First-principles data

According to r2SCAN meta-GGA, intermetallic CaY8 (I4/mmm) has a lattice constant a of 10.90 Å and a unit cell dimension c of 5.153 Å.

According to r2SCAN meta-GGA, Ge substituting for As (site 4 of 7) in In6Al2As7Sb (P3m1) (14.3% Ge) has a lattice constant a of 4.240 Å, a unit cell dimension c of 28.55 Å, an average distance from the impurity site to the 4 nearest atoms of 2.653 Å and a volumetric strain based on volume per atom of -0.195 %.